DFT results

Q: What does GGA-PBEsol give for MnBPb (P2_1/m, No. 11) (collinear uudd ordering)?
A: The DOS near EF (about ±0.4 eV) is 0.787 states/eV per atom, the maximum local spin moment is 2.044 Bohr magnetons and the E − E(FM start) is 69.61 meV per Mn atom.

Task: estimate the GGA-PBEsol result for Ni8Pt2FeMn5 (P-1, No. 2) ((001)-plane biaxial strain: -3%) (remark: doubtful).
Answer: DOS near EF (about ±0.4 eV) 1.178 states/eV per atom, spin polarization near the Fermi level 10.74 %, maximum local spin moment 2.775 Bohr magnetons, strain energy -16.32 meV/atom and mean in-plane stress (negative in compression) -10.06 GPa

Task: estimate the r²SCAN+D3(BJ)-ATM+SOC result for HfY5N6 (C2/m, No. 12) (at a pressure of 15 GPa).
Answer: DOS near EF (about ±0.4 eV) 0.113 states/eV per atom

Task: estimate the rev-vdW-DF2 result for GeSn3S6Te2 (P3m1).
Answer: DOS near EF (about ±0.4 eV) 0.352 states/eV per atom

Q: What does HSE give for Hf4GaO8 (F-43m) (-1% biaxial strain in the (001) plane)?
A: The DOS near EF (about ±0.4 eV) is 0.199 states/eV per atom, the strain energy is 1.230 meV/atom and the mean in-plane stress (negative in compression) is -1.084 GPa.

Task: estimate the HISS result for Cu5Co6Nb (Cmmm, No. 65) (lattice fixed to that of NbCo6Al5).
Answer: DOS near EF (about ±0.4 eV) 0.317 states/eV per atom, spin polarization near the Fermi level 4.30 % and maximum local spin moment 2.222 Bohr magnetons

Task: estimate the rev-vdW-DF2 result for VMo3Se8 (Imm2, No. 44).
Answer: DOS near EF (about ±0.4 eV) 0.370 states/eV per atom

Task: estimate the HSE result for Zn10Au3CuMg2 (Cm, No. 8).
Answer: DOS near EF (about ±0.4 eV) 0.235 states/eV per atom

Task: estimate the GGA-PBEsol result for Co6V5Si (Cmmm, No. 65).
Answer: DOS near EF (about ±0.4 eV) 1.067 states/eV per atom, spin polarization near the Fermi level 31.39 % and maximum local spin moment 1.155 Bohr magnetons

Q: What does HISS give for NiTa3Nb2Ru6 (P4mm)?
A: The DOS near EF (about ±0.4 eV) is 0.353 states/eV per atom.

Task: estimate the HSE result for In2Au4SbBi (Cccm, No. 66) (remark: doubtful).
Answer: DOS near EF (about ±0.4 eV) 0.367 states/eV per atom

Task: estimate the GGA-PBEsol result for In4Fe3 (C2/m, No. 12) (at a pressure of 8 GPa).
Answer: DOS near EF (about ±0.4 eV) 0.825 states/eV per atom and maximum local spin moment 1.869 Bohr magnetons